DFT results

With PET-MAD-S 1.6 (machine-learned potential), we obtain for hcp Pd a bulk modulus B of 169 GPa. In the lab, Pd (cubic, Fm-3m) shows a bulk modulus of 193.06 GPa (298 K).
With PET-MAD-S 1.6 (machine-learned potential), we obtain for Hf1 Si4 Ti2 W1 (Pm, monoclinic) a bulk modulus B of 165 GPa.
Calculations on Mg7 Mn1 (Fm-3m, cubic) (lattice fixed to that of Mg7Ti) with DFT-PBE yield a bulk modulus B of 35 GPa.
With optB88-vdW, we obtain for rock-salt NaBr (Fm-3m) a bulk modulus B of 23 GPa. Experiment gives it a bulk modulus of 20.3 GPa (isothermal, static compression).
Calculations on As1 Nb1 O4 (Cmmm, orthorhombic) with DFT-PBEsol yield a bulk modulus B of 165 GPa.
Calculations on CdS (P63mc) (on the lattice of CdSe) with PET-OMAD-S (machine-learned potential) yield a bulk modulus B of 32 GPa. In experiments on unstrained CdS (hexagonal, P63mc), the bulk modulus is 59 GPa (293 K, polycrystal average from single-crystal data).
With MACE-MPA-0 (machine-learned potential), we obtain for N2 Sn1 Zn1 (R-3m, rhombohedral) (lattice fixed to that of ZnGeN2) a bulk modulus B of 323 GPa.
Calculations on As1 Cd2 Cl1 (P3m1, trigonal) with PET-OMat-S (machine-learned potential) yield a bulk modulus B of 24 GPa.
Calculations on Cd3Be3SSe5 (P3m1) with PET-OMAD-S (machine-learned potential) yield a bulk modulus B of 61 GPa.
With DFT-PBEsol, we obtain for Cd2Zn2S3Se (P3m1) a bulk modulus B of 64 GPa.
With GFN1-xTB (tight binding), we obtain for ordered Ga0.5Al0.5P (Pmn21, orthorhombic) a bulk modulus B of 69 GPa.
Calculations on half-Heusler ScAuSn (F-43m, cubic) with PET-OMAD-S (machine-learned potential) yield a bulk modulus B of 94 GPa.
Calculations on ScCo3C (Pm-3m) with DFT-PBEsol yield a bulk modulus B of 235 GPa.
Calculations on chalcopyrite CuGaTe2 with DFT-PBEsol yield a bulk modulus B of 56 GPa. As measured, it has a bulk modulus of 44 GPa (chalcopyrite).
With PET-OMAD-S (machine-learned potential), we obtain for Al6PAs3Sb2 (Cm) a bulk modulus B of 63 GPa.
Calculations on Al1 Ga1 In1 P3 (P3m1, trigonal) with MACE-MPA-0 (machine-learned potential) yield a bulk modulus B of 81 GPa.
With DFT-PBEsol, we obtain for Sr2Y2CP2 (P-6m2) a bulk modulus B of 58 GPa.
With MACE-MPA-0 (machine-learned potential), we obtain for ordered InP0.25As0.75 (Pc, monoclinic) a bulk modulus B of 57 GPa.
Calculations on Hg1 Mg1 Te3 Zn1 (P3m1, trigonal) with PET-OMAD-S (machine-learned potential) yield a bulk modulus B of 40 GPa.
Calculations on L12 TiPd3 (Pm-3m, cubic) with EAM (force field) yield a bulk modulus B of 142 GPa.
With EAM (force field), we obtain for TiAgAl2 (P4/mmm) (remark: doubtful: it relaxed to a cell whose proportions differ from the given one's by over 8%) a bulk modulus B of 83 GPa.
Calculations on Li2 O3 Si1 (Cmc21, orthorhombic) with DFT-PBE yield a bulk modulus B of 74 GPa.
Calculations on Bi2 O8 Ti1 W1 (C2, monoclinic) with PET-MAD-S 1.6 (machine-learned potential) yield a bulk modulus B of 112 GPa.
With EAM (force field), we obtain for Co1 Cu4 Ni2 (Imm2, orthorhombic) a bulk modulus B of 138 GPa.